Calculated properties

## Pt<sub>8</sub>Zr in I4/mmm
EAM (force field) results
modulus of rigidity (Hill average): 30.24 GPa
VRH Young's modulus: 86.47 GPa
elastic tensor component C<sub>11</sub>: 248.9 GPa
elastic tensor component C<sub>12</sub>: 172.8 GPa
elastic tensor component C<sub>13</sub>: 191.7 GPa
elastic tensor component C<sub>33</sub>: 235.6 GPa

## ZrAu<sub>2</sub>Al in P6<sub>3</sub>/mmc
MACE-MPA-0 (machine-learned potential) results
modulus of rigidity (Hill average): 55.32 GPa
VRH Young's modulus: 145.9 GPa
elastic tensor component C<sub>11</sub>: 205.9 GPa
elastic tensor component C<sub>12</sub>: 116.1 GPa
elastic tensor component C<sub>13</sub>: 78.22 GPa
elastic tensor component C<sub>33</sub>: 253.1 GPa

## LaLuH<sub>2</sub>O<sub>2</sub>S<sub>2</sub> in Pm
MACE-MPA-0 (machine-learned potential) results
modulus of rigidity (Hill average): 24.10 GPa
VRH Young's modulus: 64.21 GPa
Poisson's ratio ν<sub>H</sub> in the Hill approximation: 0.332
polycrystalline longitudinal elastic wave velocity v<sub>l</sub>: 4.314 km/s
v<sub>t</sub> (polycrystal): 2.162 km/s
Debye temperature from elastic wave velocities: 283.1 K

## Ga2Al4AsSb5 in Pmm2
DFT-PBEsol results
modulus of rigidity (Hill average): 30.90 GPa
VRH Young's modulus: 78.16 GPa
Poisson's ratio ν<sub>H</sub> in the Hill approximation: 0.265
calculated Vickers hardness (empirical relation): 4.666 GPa
polycrystalline longitudinal elastic wave velocity v<sub>l</sub>: 4.580 km/s

## FeCo<sub>4</sub>Zn in C2/m
MACE-MPA-0 (machine-learned potential) results
modulus of rigidity (Hill average): 65.11 GPa
VRH Young's modulus: 172.2 GPa
Poisson's ratio ν<sub>H</sub> in the Hill approximation: 0.322
polycrystalline longitudinal elastic wave velocity v<sub>l</sub>: 5.404 km/s
v<sub>t</sub> (polycrystal): 2.768 km/s
Debye temperature from elastic wave velocities: 407.5 K

## ordered Cd<sub>0.5</sub>Mg<sub>0.5</sub>Se<sub>0.5</sub>Te<sub>0.5</sub> in Pmn2<sub>1</sub>, on the lattice of HgMgSeTe
PET-OMat-S (machine-learned potential) results
modulus of rigidity (Hill average): 14.60 GPa
VRH Young's modulus: 38.74 GPa
Poisson's ratio ν<sub>H</sub> in the Hill approximation: 0.327
polycrystalline longitudinal elastic wave velocity v<sub>l</sub>: 3.554 km/s
v<sub>t</sub> (polycrystal): 1.803 km/s
Debye temperature from elastic wave velocities: 190.0 K

## Ti<sub>7</sub>Ni in Im-3m
MEAM (force field) results
modulus of rigidity (Hill average): 21.40 GPa
VRH Young's modulus: 60.38 GPa
elastic tensor component C<sub>11</sub>: 114.3 GPa
elastic tensor component C<sub>12</sub>: 111.9 GPa
elastic tensor component C<sub>44</sub>: 65.68 GPa
Poisson's ratio ν<sub>H</sub> in the Hill approximation: 0.411

## Na6GeSO8 in I41/amd
MACE-MPA-0 (machine-learned potential) results
modulus of rigidity (Hill average): 19.25 GPa
VRH Young's modulus: 50.35 GPa
elastic tensor component C<sub>11</sub>: 74.16 GPa
elastic tensor component C<sub>12</sub>: 33.79 GPa
elastic tensor component C<sub>13</sub>: 35.82 GPa
elastic tensor component C<sub>33</sub>: 46.10 GPa

## RuCo<sub>4</sub>NiGa<sub>2</sub> in R-3m
PET-OMat-S (machine-learned potential) results
modulus of rigidity (Hill average): 40.88 GPa
VRH Young's modulus: 114.2 GPa
elastic tensor component C<sub>11</sub>: 310.8 GPa
elastic tensor component C<sub>12</sub>: 139.4 GPa
elastic tensor component C<sub>13</sub>: 104.5 GPa
elastic tensor component C<sub>33</sub>: 354.2 GPa

## Sc3Y2Al2N7 in R3m
PET-OMAD-S (machine-learned potential) results
modulus of rigidity (Hill average): 123.7 GPa
VRH Young's modulus: 306.2 GPa
elastic tensor component C<sub>11</sub>: 371.4 GPa
elastic tensor component C<sub>12</sub>: 124.4 GPa
elastic tensor component C<sub>13</sub>: 87.98 GPa
elastic tensor component C<sub>33</sub>: 409.3 GPa

## RbMgAgTe2 in I-4m2
AM05 results
modulus of rigidity (Hill average): 9.55 GPa
VRH Young's modulus: 24.77 GPa
elastic tensor component C<sub>11</sub>: 50.27 GPa
elastic tensor component C<sub>12</sub>: 6.34 GPa
elastic tensor component C<sub>13</sub>: 10.28 GPa

## MnPtCoSn in F-43m
DFT-r2SCAN results
remark: doubtful: the cell is unstable against strain in DFT
modulus of rigidity (Hill average): 59.54 GPa
VRH Young's modulus: 159.3 GPa
elastic tensor component C<sub>11</sub>: 205.1 GPa
elastic tensor component C<sub>12</sub>: 142.5 GPa
elastic tensor component C<sub>44</sub>: 91.39 GPa
Poisson's ratio ν<sub>H</sub> in the Hill approximation: 0.338

## CsK<sub>2</sub>F<sub>3</sub> in P-3m1
DFT-r2SCAN results
modulus of rigidity (Hill average): 15.63 GPa
VRH Young's modulus: 40.27 GPa
elastic tensor component C<sub>11</sub>: 52.10 GPa
elastic tensor component C<sub>12</sub>: 19.75 GPa
elastic tensor component C<sub>13</sub>: 24.34 GPa

## InSc<sub>3</sub>O<sub>6</sub> in Cm
SevenNet-0 (machine-learned potential) results
modulus of rigidity (Hill average): 45.93 GPa
VRH Young's modulus: 124.0 GPa
Poisson's ratio ν<sub>H</sub> in the Hill approximation: 0.349
polycrystalline longitudinal elastic wave velocity v<sub>l</sub>: 6.620 km/s
v<sub>t</sub> (polycrystal): 3.186 km/s
Debye temperature from elastic wave velocities: 457.2 K

## ordered In<sub>0.2</sub>Al<sub>0.8</sub>P<sub>0.8</sub>As<sub>0.2</sub> in Imm2
DFT-r2SCAN results
modulus of rigidity (Hill average): 46.03 GPa
VRH Young's modulus: 116.7 GPa
Poisson's ratio ν<sub>H</sub> in the Hill approximation: 0.267
calculated Vickers hardness (empirical relation): 6.950 GPa
polycrystalline longitudinal elastic wave velocity v<sub>l</sub>: 6.731 km/s

## CrIr<sub>2</sub>Zn in P4/mmm
MACE-MPA-0 (machine-learned potential) results
modulus of rigidity (Hill average): 113.8 GPa
VRH Young's modulus: 297.3 GPa
elastic tensor component C<sub>11</sub>: 481.1 GPa
elastic tensor component C<sub>12</sub>: 96.13 GPa
elastic tensor component C<sub>13</sub>: 208.2 GPa
elastic tensor component C<sub>33</sub>: 321.2 GPa

## MnFe<sub>5</sub>CoGe in P2/m, P2/m order with 32% unlike pairs
SevenNet-0 (machine-learned potential) results
modulus of rigidity (Hill average): 38.40 GPa
VRH Young's modulus: 105.7 GPa
frequency of the highest optical mode at Γ in the computed cell: 251.8 1/cm
total-energy difference E − E(ordered Pm): 0.227 meV/atom
Poisson's ratio ν<sub>H</sub> in the Hill approximation: 0.376
polycrystalline longitudinal elastic wave velocity v<sub>l</sub>: 4.838 km/s

## PtBaO3 in Cmcm
MACE-MPA-0 (machine-learned potential) results
modulus of rigidity (Hill average): 51.56 GPa
VRH Young's modulus: 136.8 GPa
Poisson's ratio ν<sub>H</sub> in the Hill approximation: 0.326
polycrystalline longitudinal elastic wave velocity v<sub>l</sub>: 4.750 km/s
v<sub>t</sub> (polycrystal): 2.413 km/s
Debye temperature from elastic wave velocities: 332.0 K

## La<sub>4</sub>PdIrSn<sub>8</sub> in Cm
PET-OMat-S (machine-learned potential) results
modulus of rigidity (Hill average): 28.85 GPa
VRH Young's modulus: 74.81 GPa
Poisson's ratio ν<sub>H</sub> in the Hill approximation: 0.297
polycrystalline longitudinal elastic wave velocity v<sub>l</sub>: 3.569 km/s
v<sub>t</sub> (polycrystal): 1.919 km/s
Debye temperature from elastic wave velocities: 211.8 K

## ScCu<sub>2</sub>Co in P4/mmm
SevenNet-l3i5 (machine-learned potential) results
modulus of rigidity (Hill average): 36.90 GPa
VRH Young's modulus: 101.0 GPa
elastic tensor component C<sub>11</sub>: 155.3 GPa
elastic tensor component C<sub>12</sub>: 129.1 GPa
elastic tensor component C<sub>13</sub>: 105.4 GPa
elastic tensor component C<sub>33</sub>: 163.4 GPa

## AgCu<sub>5</sub>P in P4/mmm
MACE-MPA-0 (machine-learned potential) results
modulus of rigidity (Hill average): 33.15 GPa
VRH Young's modulus: 90.43 GPa
elastic tensor component C<sub>11</sub>: 146.9 GPa
elastic tensor component C<sub>12</sub>: 88.54 GPa
elastic tensor component C<sub>13</sub>: 97.35 GPa
elastic tensor component C<sub>33</sub>: 137.4 GPa

## Hf<sub>3</sub>Sn<sub>2</sub> in P4/mbm
SevenNet-l3i5 (machine-learned potential) results
modulus of rigidity (Hill average): 32.44 GPa
VRH Young's modulus: 89.19 GPa
elastic tensor component C<sub>11</sub>: 140.4 GPa
elastic tensor component C<sub>12</sub>: 116.4 GPa
elastic tensor component C<sub>13</sub>: 103.0 GPa
elastic tensor component C<sub>33</sub>: 141.2 GPa

## La<sub>2</sub>PbTiO<sub>6</sub> in R3
SevenNet-0 (machine-learned potential) results
modulus of rigidity (Hill average): 30.50 GPa
VRH Young's modulus: 81.92 GPa
elastic tensor component C<sub>11</sub>: 168.9 GPa
elastic tensor component C<sub>12</sub>: 102.4 GPa
elastic tensor component C<sub>13</sub>: 61.65 GPa
elastic tensor component C<sub>33</sub>: 81.34 GPa

## ordered Mg<sub>0.25</sub>Hg<sub>0.75</sub>S in P-43m
BLYP results
modulus of rigidity (Hill average): 16.64 GPa
VRH Young's modulus: 44.26 GPa
elastic tensor component C<sub>11</sub>: 56.12 GPa
elastic tensor component C<sub>12</sub>: 37.18 GPa
elastic tensor component C<sub>44</sub>: 24.25 GPa

## NbTi<sub>3</sub>P<sub>2</sub> in I4mm
PET-OMat-S (machine-learned potential) results
modulus of rigidity (Hill average): 89.52 GPa
VRH Young's modulus: 226.6 GPa
elastic tensor component C<sub>11</sub>: 250.4 GPa
elastic tensor component C<sub>12</sub>: 114.6 GPa
elastic tensor component C<sub>13</sub>: 101.0 GPa
elastic tensor component C<sub>33</sub>: 323.2 GPa

## Nb<sub>3</sub>InN in Cmcm
PET-MAD-S 1.6 (machine-learned potential) results
modulus of rigidity (Hill average): 60.91 GPa
VRH Young's modulus: 159.5 GPa
Poisson's ratio ν<sub>H</sub> in the Hill approximation: 0.309
polycrystalline longitudinal elastic wave velocity v<sub>l</sub>: 5.118 km/s
v<sub>t</sub> (polycrystal): 2.691 km/s
Debye temperature from elastic wave velocities: 354.9 K

## ZrNbGe in P4/nmm
MACE-MPA-0 (machine-learned potential) results
modulus of rigidity (Hill average): 61.91 GPa
VRH Young's modulus: 164.0 GPa
elastic tensor component C<sub>11</sub>: 208.0 GPa
elastic tensor component C<sub>12</sub>: 187.3 GPa
elastic tensor component C<sub>13</sub>: 86.41 GPa
elastic tensor component C<sub>33</sub>: 269.0 GPa

## Nb<sub>2</sub>Ru<sub>3</sub>IrCo<sub>2</sub> in Pmm2
SevenNet-0 (machine-learned potential) results
modulus of rigidity (Hill average): 44.77 GPa
VRH Young's modulus: 126.2 GPa
Poisson's ratio ν<sub>H</sub> in the Hill approximation: 0.409
polycrystalline longitudinal elastic wave velocity v<sub>l</sub>: 4.973 km/s
v<sub>t</sub> (polycrystal): 1.951 km/s
Debye temperature from elastic wave velocities: 272.5 K

## BaPbCl in R-3m
SevenNet-0+D3(BJ) (machine-learned potential) results
modulus of rigidity (Hill average): 8.47 GPa
VRH Young's modulus: 23.26 GPa
elastic tensor component C<sub>11</sub>: 55.32 GPa
elastic tensor component C<sub>12</sub>: 37.96 GPa
elastic tensor component C<sub>13</sub>: 21.00 GPa
elastic tensor component C<sub>33</sub>: 30.37 GPa

## TaCo<sub>5</sub>Zn<sub>4</sub> in P4/mmm
MACE-MPA-0 (machine-learned potential) results
remark: doubtful: the cell is unstable against strain in DFT
modulus of rigidity (Hill average): 59.65 GPa
VRH Young's modulus: 159.6 GPa
elastic tensor component C<sub>11</sub>: 189.0 GPa
elastic tensor component C<sub>12</sub>: 146.5 GPa
elastic tensor component C<sub>13</sub>: 146.7 GPa
elastic tensor component C<sub>33</sub>: 223.0 GPa

## Sn5Se3Te2 in R-3m
MACE-MPA-0 (machine-learned potential) results
modulus of rigidity (Hill average): 20.43 GPa
VRH Young's modulus: 52.86 GPa
elastic tensor component C<sub>11</sub>: 69.92 GPa
elastic tensor component C<sub>12</sub>: 25.31 GPa
elastic tensor component C<sub>13</sub>: 34.94 GPa
elastic tensor component C<sub>33</sub>: 54.91 GPa

## BeSnPBi in Cc
PET-OMAD-S (machine-learned potential) results
modulus of rigidity (Hill average): 28.79 GPa
VRH Young's modulus: 73.95 GPa
Poisson's ratio ν<sub>H</sub> in the Hill approximation: 0.284
polycrystalline longitudinal elastic wave velocity v<sub>l</sub>: 3.882 km/s
v<sub>t</sub> (polycrystal): 2.131 km/s
Debye temperature from elastic wave velocities: 244.9 K